When Pd2Pt5Zn2 [C2/m] is calculated with r²SCAN, the average QTAIM atomic volume of Pd is 14.2 Å^3, the average QTAIM atomic volume of Pt is 16.9 Å^3 and the average QTAIM atomic volume of Zn is 10.1 Å^3.